Calculated properties

We ran PET-OMAD-S (machine-learned potential) on Zn4SSeTe2 (space group R3m, rhombohedral) and found that its bulk modulus is 56 GPa.